DFT results

tetragonal HfTa3N4 (space group P4/mmm)
functional: GGA-PBE
crystal density: 14.67 g/cm³
mean NN distance: 2.204 Å
unit-cell parameter a: 3.148 Å
lattice constant c: 8.879 Å
mean distance d_avg of the 6 nearest atoms from the Ta site: 2.223 Å